r2SCAN predicts that the (11-20) PdNiF6 surface [R-3, no. 148] (film thickness 9.8 Å) has a surface energy of 0.8 J/m2.

r2SCAN+SOC gives the (100) Rh2Pd surface [I4/mmm, no. 139] (film thickness 5.4 Å) a surface energy of 2.4 J/m2.

PBEsol+D3 predicts that the (010) surface of BaCF [C2/m] (4.3 Å film) (remark: doubtful: it includes the strain energy of another functional's geometry) has a surface energy of 0.6 J/m2.

SG4 predicts that the (010) surface of Cs2BeO2 [C2/m] (5.9 Å film) (remark: doubtful: it includes the strain energy of another functional's geometry) has a surface energy of 0.1 J/m2.

r2SCAN+SOC gives the (001) rock salt ThN surface [Fm-3m, no. 225] (film thickness 15.4 Å) (remark: doubtful: it includes the strain energy of another functional's geometry) a surface energy of 1.3 J/m2.

PBEsol predicts that the (100) PuSbTe surface [P4/nmm, no. 129] (film thickness 6.4 Å) has a surface energy of 1.0 J/m2.

LDA predicts that the (110) BaSrCdPBi surface [Cmc2_1, no. 36] (film thickness 13.3 Å) (remark: doubtful: it includes the strain energy of another functional's geometry) has a surface energy of 0.8 J/m2.

PET-OMat-S (machine-learned potential) gives the (311) L12 TaCo3 surface [Pm-3m, no. 221] (film thickness 4.3 Å) a surface energy of 2.7 J/m2.

BLYP gives the (110) surface of ScHf3Pt2 [Pmc21] (7.9 Å film) (remark: doubtful: it includes the strain energy of another functional's geometry) a surface energy of 1.5 J/m2.

HISS gives the (100) ordered Ca3Ga0.5Al0.5 surface [I4/mmm, no. 139] (film thickness 13.1 Å) (remark: doubtful: it includes the strain energy of another functional's geometry) a surface energy of 0.6 J/m2.

r2SCAN predicts that the (100) Ag2SnTe3 surface [Cmc2_1, no. 36] (film thickness 6.7 Å) has a surface energy of 0.2 J/m2.

r2SCAN predicts that the (110) Heusler ScPd2In surface [Fm-3m, no. 225] (film thickness 9.2 Å) has a surface energy of 1.2 J/m2.

r2SCAN gives the (010) Ti2Te3 surface [C2/m, no. 12] (film thickness 3.7 Å) a surface energy of 0.4 J/m2.

PBEsol gives the (100) surface of Li2SnO3 [Cmc21] (5.0 Å film) a surface energy of 0.6 J/m2.

r2SCAN predicts that the (100) Pt8Ge surface [I4/mmm, no. 139] (film thickness 16.5 Å) has a surface energy of 1.6 J/m2.

LDA predicts that the (010) BaMgO2 surface [Pnma, no. 62] (film thickness 5.2 Å) (remark: doubtful: it includes the strain energy of another functional's geometry) has a surface energy of 1.6 J/m2.